crystal & symmetry & functional & calculated band gap [eV] \\
\hline
RbNbCl6 & R-3 & DD-RSH-CAM with spin-orbit coupling & 4.7 \\